Relaxed structures from a DFT study of In on P's site at the P core of the 90° Shockley partial in InP (F-43m)

They can include metastable forms and reference structures, such as a clean host or a free molecule. Learned potentials proposed many of the starting structures, and made any amorphous part.

The defect in the dipole's cell (In289P287), relaxed in r2SCAN:
576
Lattice="20.4103 -20.5032 0.021 22.9027 20.5032 -0.0398 0 0 16.707" pbc="T T T"
P 11.413 -10.692 0.019
P 21.129 -7.266 0.003
P 28.313 -7.245 0
In 8.954 -6.371 0.014
In 23.536 -6.399 0.001
In 30.711 -6.398 0.021
P 37.734 -3.947 0.021
P 8.854 -3.815 0.014
P 23.67 -3.841 0.001
P 30.803 -3.828 0.014
In 3.976 -2.976 0.005
In 18.917 -2.992 -0.004
In 26.07 -2.956 -0.002
In 1.124 0.431 0.004
In 8.185 0.411 0.033
P 36.865 2.918 -0.001
P 22.061 2.986 -0.013
In 39.281 3.847 -0.024
In 17.37 3.898 -0.009
In 24.478 3.864 -0.013
P 31.878 6.312 0.018
P 17.44 6.442 -0.001
P 24.595 6.42 -0.01
In 34.294 7.223 -0.013
In 19.832 7.278 -0.01
In 27.015 7.267 -0.007
P 19.847 9.828 -0.003
P 27.053 9.828 -0.011
In 15.044 10.627 0.02
In 22.242 10.692 -0.014
In 29.476 10.677 -0.001
P 22.193 13.249 -0.018
P 29.445 13.241 -0.018
In 17.419 14.013 -0.004
In 24.597 14.107 -0.024
In 19.677 17.486 -0.015
P 3.546 -0.438 0.066
In 31.841 3.714 0.054
P 15.023 13.181 0.08
In 14.529 0.597 0.193
In 33.203 -3.03 0.295
P 34.072 -0.626 1.102
In 12.042 0.602 1.461
P 12.748 -3.724 1.928
P 36.15 -0.659 1.866
In 12.671 -6.303 2.028
P 30.042 -0.476 2.009
In 25.289 0.461 2.039
P 11.416 3.047 2.012
In 6.753 3.902 2.031
In 13.778 3.948 2.043
In 9.062 7.289 2.028
P 17.627 -17.507 2.094
In 20.038 -16.644 2.097
P 19.913 -14.091 2.093
P 27.081 -14.053 2.066
In 15.024 -13.273 2.1
In 22.32 -13.237 2.091
P 15.033 -10.694 2.093
P 22.287 -10.68 2.087
P 29.448 -10.671 2.075
In 31.857 -9.891 2.083
In 10.215 -9.773 2.11
In 17.459 -9.828 2.095
In 24.685 -9.814 2.088
P 31.849 -7.351 2.085
P 17.511 -7.262 2.1
P 24.723 -7.259 2.085
P 10.232 -7.186 2.1
In 19.936 -6.408 2.093
In 27.122 -6.409 2.084
P 27.227 -3.851 2.074
P 5.231 -3.816 2.105
P 20.081 -3.848 2.1
In 36.566 -3.184 2.139
In 22.501 -2.97 2.087
In 29.621 -3.014 2.097
In 7.653 -2.913 2.14
In 15.271 -2.932 2.058
P 15.886 -0.443 2.113
P 22.873 -0.426 2.081
In 4.793 0.435 2.132
In 18.256 0.421 2.103
In 40.91 0.456 2.075
P 4.391 2.98 2.072
P 18.497 2.978 2.078
P 25.681 3.002 2.074
In 35.54 3.708 2.087
In 28.135 3.85 2.087
In 20.888 3.851 2.08
P 35.504 6.306 2.069
P 21.002 6.408 2.08
P 28.23 6.41 2.085
P 13.834 6.484 2.075
In 30.676 7.221 2.109
In 16.242 7.261 2.085
In 23.401 7.281 2.079
P 16.248 9.808 2.103
P 23.439 9.84 2.077
P 30.708 9.807 2.085
In 18.644 10.651 2.088
In 25.849 10.701 2.075
P 18.604 13.202 2.095
P 25.819 13.262 2.068
In 20.989 14.078 2.078
In 28.236 14.127 2.072
P 20.869 16.633 2.07
In 23.252 17.51 2.056
P 22.889 20.057 2.062
In 34.234 -6.545 2.215
P 33.017 2.891 2.225
P 7.244 -0.374 2.252
P 34.194 -4.01 2.39
In 32.342 0.438 2.684
P 12.304 -0.418 3.849
In 28.818 0.429 4.044
In 37.177 0.433 4.047
In 11.64 -2.885 4.086
P 26.425 -0.429 4.135
P 39.633 -0.442 4.087
P 14.911 2.976 4.117
P 7.87 3.11 4.142
In 39.298 3.845 4.137
In 10.26 3.944 4.112
P 10.252 6.488 4.119
P 24.459 16.648 4.148
In 19.676 17.52 4.145
P 21.231 -17.516 4.185
In 23.63 -16.656 4.185
P 16.28 -14.101 4.182
P 23.507 -14.102 4.18
In 18.7 -13.244 4.18
In 25.901 -13.245 4.172
P 11.42 -10.684 4.193
P 18.678 -10.685 4.178
P 25.854 -10.693 4.174
In 28.249 -9.865 4.168
In 13.833 -9.771 4.172
In 21.091 -9.828 4.176
P 21.14 -7.27 4.174
P 28.249 -7.323 4.173
P 13.858 -7.187 4.151
In 30.66 -6.586 4.18
In 16.307 -6.368 4.184
In 23.544 -6.398 4.171
In 9.034 -6.24 4.191
P 30.643 -4.063 4.16
P 37.751 -3.935 4.23
P 16.419 -3.805 4.191
P 23.682 -3.843 4.167
P 9.067 -3.634 4.198
In 3.957 -2.989 4.187
In 18.883 -2.969 4.182
In 26.085 -2.975 4.161
P 3.561 -0.446 4.182
P 19.317 -0.434 4.242
In 1.164 0.439 4.168
In 14.697 0.402 4.189
In 21.734 0.443 4.192
P 22.067 2.991 4.168
P 29.341 2.953 4.182
P 36.864 2.969 4.154
In 17.301 3.825 4.157
In 24.481 3.871 4.158
P 17.405 6.384 4.169
P 24.606 6.431 4.164
P 31.874 6.356 4.232
In 19.801 7.243 4.167
In 34.308 7.233 4.161
In 12.649 7.292 4.165
In 27.024 7.297 4.165
P 12.64 9.833 4.169
P 19.834 9.798 4.172
P 27.078 9.862 4.162
In 15.054 10.604 4.201
In 22.229 10.674 4.167
In 29.505 10.729 4.164
P 15.043 13.142 4.248
P 22.19 13.23 4.164
P 29.514 13.311 4.154
In 17.417 14.018 4.194
In 24.59 14.093 4.157
In 31.835 3.781 4.31
In 8.36 0.593 4.382
In 32.934 -3.125 4.458
P 32.237 -0.641 5.129
In 10.842 0.592 5.655
P 30.162 -0.625 5.959
P 36.156 -0.505 6.144
In 29.582 -3.119 6.233
In 40.859 0.437 6.174
In 25.323 0.469 6.239
P 11.424 3.044 6.176
P 25.672 3.012 6.249
In 20.872 3.843 6.249
In 13.813 3.862 6.222
In 28.111 3.866 6.237
P 13.828 6.42 6.238
In 9.063 7.282 6.22
P 25.811 13.246 6.245
In 20.992 14.088 6.249
In 28.227 14.103 6.239
P 20.868 16.646 6.232
In 23.251 17.524 6.234
P 22.882 20.074 6.21
P 17.609 -17.517 6.269
In 20.025 -16.657 6.273
P 19.904 -14.1 6.272
P 27.08 -14.06 6.275
In 15.072 -13.222 6.27
In 22.313 -13.247 6.27
P 15.053 -10.656 6.257
P 22.278 -10.688 6.268
P 29.449 -10.673 6.259
In 31.853 -9.875 6.284
In 10.217 -9.768 6.279
In 17.48 -9.814 6.265
In 24.675 -9.823 6.259
P 17.529 -7.255 6.257
P 24.707 -7.27 6.263
P 31.848 -7.333 6.292
P 10.231 -7.182 6.277
In 34.243 -6.54 6.341
In 19.953 -6.404 6.262
In 27.108 -6.44 6.263
In 12.67 -6.302 6.263
P 27.188 -3.887 6.262
P 5.213 -3.847 6.266
P 20.099 -3.849 6.255
P 12.735 -3.718 6.268
In 36.528 -3.05 6.271
In 22.521 -2.974 6.258
In 7.622 -2.922 6.267
In 15.237 -2.913 6.301
P 7 -0.433 6.318
P 22.921 -0.434 6.258
In 4.636 0.429 6.305
In 18.081 0.434 6.311
P 4.381 2.986 6.261
P 18.468 2.977 6.254
In 35.644 3.845 6.274
In 6.754 3.893 6.259
P 20.993 6.402 6.256
P 28.223 6.425 6.255
P 35.558 6.404 6.252
In 16.23 7.23 6.262
In 23.395 7.273 6.25
In 30.655 7.273 6.293
P 16.252 9.777 6.279
P 23.435 9.831 6.255
P 30.7 9.844 6.263
In 18.645 10.632 6.264
In 25.846 10.689 6.251
P 18.618 13.181 6.267
P 34.211 -3.997 6.441
P 15.627 -0.374 6.417
P 33.222 2.941 6.397
In 33.865 0.468 6.774
P 10.574 -0.436 8.029
In 29.073 0.449 8.182
In 37.371 0.4 8.187
In 25.893 -13.194 8.347
P 25.872 -10.644 8.349
In 28.275 -9.81 8.343
P 13.892 -7.233 8.328
In 16.331 -6.397 8.35
P 37.728 -3.939 8.335
P 16.475 -3.844 8.344
In 18.918 -2.988 8.348
In 26.095 -2.951 8.346
In 11.271 -2.904 8.262
P 19.331 -0.453 8.338
P 39.76 -0.455 8.292
P 26.592 -0.42 8.252
In 21.727 0.445 8.318
P 36.882 2.932 8.343
P 7.929 2.987 8.325
P 22.056 2.991 8.338
P 29.374 2.988 8.295
P 14.991 3.111 8.335
In 10.287 3.901 8.277
In 17.367 3.9 8.349
In 24.472 3.873 8.334
In 39.295 3.852 8.329
P 10.249 6.45 8.303
P 24.592 6.426 8.343
In 34.302 7.25 8.342
In 12.649 7.257 8.327
In 19.83 7.277 8.349
In 27.012 7.273 8.347
P 12.643 9.803 8.343
P 27.053 9.832 8.344
In 22.242 10.693 8.344
P 22.197 13.249 8.341
P 29.446 13.246 8.339
In 17.415 14.016 8.342
In 24.6 14.107 8.335
P 24.473 16.662 8.323
In 19.67 17.495 8.318
P 21.221 -17.518 8.364
In 23.617 -16.653 8.366
P 16.281 -14.092 8.362
P 23.511 -14.093 8.359
In 18.701 -13.237 8.363
P 11.416 -10.67 8.373
P 18.676 -10.676 8.359
In 13.842 -9.802 8.352
In 21.091 -9.821 8.357
P 21.138 -7.261 8.357
P 28.305 -7.255 8.353
In 8.956 -6.369 8.371
In 23.546 -6.394 8.354
In 30.705 -6.425 8.367
P 30.783 -3.861 8.358
P 8.855 -3.813 8.371
P 23.691 -3.834 8.35
In 3.981 -2.977 8.364
P 3.549 -0.439 8.428
In 1.129 0.432 8.37
In 8.188 0.41 8.39
In 31.857 3.784 8.425
P 17.438 6.443 8.356
P 31.877 6.364 8.372
P 19.848 9.827 8.357
In 15.052 10.594 8.364
In 29.474 10.684 8.357
P 15.036 13.139 8.392
In 33.186 -3.086 8.571
In 14.527 0.599 8.553
P 33.95 -0.638 9.17
In 12.043 0.602 9.822
P 35.995 -0.639 10.097
P 12.749 -3.723 10.284
P 30.01 -0.447 10.337
In 25.317 0.458 10.321
P 17.625 -17.509 10.448
P 19.913 -14.092 10.449
P 27.081 -14.049 10.421
In 22.319 -13.236 10.447
P 15.034 -10.692 10.446
P 22.289 -10.679 10.443
P 29.445 -10.665 10.43
In 31.85 -9.881 10.446
In 17.461 -9.827 10.448
In 24.687 -9.811 10.442
P 24.726 -7.256 10.441
In 19.939 -6.406 10.446
In 27.123 -6.4 10.433
In 12.672 -6.302 10.384
P 20.087 -3.847 10.449
P 27.237 -3.845 10.435
In 36.578 -3.133 10.435
In 22.508 -2.969 10.432
In 29.618 -2.969 10.415
In 15.273 -2.931 10.412
P 22.891 -0.426 10.399
In 40.86 0.448 10.403
P 4.393 2.982 10.428
P 11.416 3.047 10.369
P 18.497 2.979 10.434
P 25.69 2.999 10.406
In 35.524 3.715 10.413
In 28.148 3.834 10.411
In 6.754 3.906 10.386
In 13.778 3.947 10.401
In 20.889 3.85 10.435
P 35.505 6.313 10.417
P 21.003 6.407 10.437
P 28.235 6.4 10.425
P 13.835 6.483 10.434
In 9.062 7.293 10.384
In 16.243 7.26 10.445
In 23.402 7.28 10.436
P 23.44 9.839 10.434
P 30.707 9.815 10.444
In 18.641 10.655 10.443
In 25.85 10.699 10.433
P 18.599 13.209 10.443
P 25.82 13.26 10.426
In 20.985 14.085 10.429
In 28.237 14.126 10.431
P 20.856 16.641 10.412
In 23.242 17.514 10.407
P 22.853 20.059 10.407
In 20.036 -16.645 10.453
In 15.026 -13.271 10.45
In 10.216 -9.771 10.47
P 17.513 -7.26 10.452
P 31.84 -7.332 10.454
P 10.233 -7.184 10.457
In 34.257 -6.63 10.523
P 5.233 -3.816 10.464
In 7.654 -2.913 10.497
P 15.889 -0.443 10.468
In 4.796 0.436 10.49
In 18.259 0.423 10.459
P 33.026 2.869 10.535
In 30.674 7.233 10.472
P 16.248 9.807 10.463
P 34.252 -4.088 10.619
P 7.247 -0.373 10.61
In 32.397 0.363 10.918
P 12.308 -0.419 12.208
In 11.642 -2.886 12.442
P 39.573 -0.441 12.415
In 28.735 0.446 12.375
In 37.085 0.422 12.364
P 21.232 -17.513 12.539
In 23.632 -16.649 12.54
P 16.268 -14.114 12.534
P 23.514 -14.093 12.534
In 18.69 -13.251 12.535
In 25.908 -13.229 12.526
P 11.419 -10.697 12.548
P 18.673 -10.692 12.532
P 25.87 -10.672 12.529
In 13.83 -9.779 12.527
In 21.087 -9.833 12.531
In 28.267 -9.828 12.522
P 21.136 -7.274 12.528
P 28.273 -7.274 12.53
P 13.857 -7.193 12.505
In 30.677 -6.489 12.541
In 16.306 -6.371 12.537
In 23.539 -6.4 12.525
In 9.034 -6.242 12.548
P 30.669 -3.91 12.546
P 16.422 -3.807 12.543
P 23.676 -3.846 12.518
In 3.95 -2.987 12.54
In 18.886 -2.97 12.531
In 26.076 -2.97 12.515
P 3.549 -0.444 12.53
P 26.355 -0.425 12.452
In 1.148 0.44 12.509
In 14.703 0.4 12.545
In 21.76 0.435 12.529
P 14.914 2.974 12.472
P 22.076 2.985 12.516
P 29.331 2.955 12.52
P 36.835 2.96 12.487
P 7.871 3.114 12.497
In 17.304 3.827 12.514
In 39.279 3.83 12.486
In 10.261 3.949 12.468
In 24.493 3.856 12.504
P 17.406 6.387 12.53
P 24.612 6.419 12.515
P 10.253 6.493 12.474
In 19.802 7.245 12.523
In 34.303 7.215 12.517
In 12.65 7.299 12.521
In 27.032 7.281 12.514
P 12.641 9.843 12.525
P 19.833 9.801 12.526
P 27.081 9.85 12.515
In 22.227 10.675 12.522
In 29.505 10.725 12.525
P 22.184 13.233 12.516
P 29.514 13.308 12.512
In 17.411 14.038 12.534
In 24.586 14.095 12.511
P 24.45 16.649 12.498
In 19.66 17.527 12.487
P 37.725 -3.91 12.553
P 9.068 -3.636 12.555
P 19.335 -0.438 12.588
In 31.84 3.74 12.628
P 31.875 6.328 12.578
In 15.056 10.609 12.562
P 15.038 13.154 12.608
In 33.095 -3.386 12.712
In 8.362 0.596 12.737
In 32.175 -0.46 13.624
In 10.844 0.595 14.009
P 29.798 -0.516 14.46
In 40.832 0.431 14.505
P 11.427 3.046 14.53
P 22.864 20.076 14.549
P 17.594 -17.522 14.619
In 20.015 -16.662 14.624
P 19.9 -14.105 14.625
P 27.084 -14.051 14.628
In 15.048 -13.253 14.623
In 22.309 -13.249 14.623
P 15.041 -10.681 14.61
P 22.277 -10.691 14.621
P 29.455 -10.654 14.612
In 10.217 -9.78 14.633
In 17.468 -9.828 14.618
In 24.675 -9.823 14.614
In 31.855 -9.843 14.632
P 17.521 -7.267 14.61
P 24.704 -7.271 14.617
P 31.855 -7.29 14.641
P 10.232 -7.191 14.632
In 19.944 -6.411 14.615
In 27.101 -6.431 14.626
In 12.669 -6.307 14.617
P 20.092 -3.856 14.608
P 27.176 -3.885 14.62
P 5.21 -3.847 14.617
P 12.737 -3.723 14.622
In 22.512 -2.979 14.61
In 36.593 -3.034 14.649
In 7.619 -2.921 14.619
P 36.284 -0.498 14.582
P 22.915 -0.441 14.614
In 25.317 0.462 14.599
P 4.383 2.99 14.613
P 18.475 2.973 14.606
P 25.674 3.004 14.604
In 20.881 3.836 14.6
In 35.585 3.767 14.617
In 6.756 3.9 14.612
In 13.816 3.863 14.574
In 28.115 3.855 14.592
P 35.535 6.346 14.607
P 13.831 6.422 14.589
P 20.998 6.397 14.608
P 28.226 6.415 14.61
In 16.229 7.242 14.62
In 30.664 7.245 14.647
In 9.066 7.297 14.573
In 23.401 7.265 14.601
P 16.247 9.793 14.645
P 23.436 9.825 14.605
P 30.702 9.823 14.617
In 18.642 10.642 14.614
In 25.847 10.683 14.602
P 18.606 13.194 14.613
P 25.809 13.242 14.595
In 20.985 14.093 14.6
In 28.224 14.103 14.592
P 20.849 16.651 14.581
In 23.237 17.526 14.582
In 34.259 -6.522 14.716
In 29.542 -3.026 14.656
In 15.24 -2.916 14.654
P 6.996 -0.432 14.668
In 4.632 0.431 14.651
In 18.098 0.428 14.661
P 33.172 2.789 14.724
P 34.249 -3.945 14.844
P 15.639 -0.378 14.77
In 34.009 0.291 15.432
P 10.571 -0.437 16.379
In 11.27 -2.906 16.613
In 37.466 0.406 16.626
In 28.931 0.474 16.639
In 10.288 3.904 16.627
P 21.218 -17.519 16.713
In 23.615 -16.653 16.717
P 16.274 -14.099 16.717
P 23.512 -14.093 16.711
In 18.696 -13.242 16.715
In 25.895 -13.191 16.701
P 18.67 -10.682 16.712
P 25.877 -10.641 16.703
In 13.836 -9.814 16.704
In 21.085 -9.826 16.709
In 28.279 -9.801 16.7
P 13.889 -7.242 16.681
In 16.328 -6.403 16.703
P 16.474 -3.849 16.699
P 19.338 -0.458 16.696
P 39.835 -0.46 16.672
P 26.495 -0.418 16.679
In 21.736 0.44 16.682
P 7.93 2.988 16.676
P 29.336 2.993 16.686
P 14.993 3.11 16.686
P 10.251 6.454 16.652
In 12.652 7.262 16.673
P 12.645 9.81 16.682
P 24.468 16.663 16.668
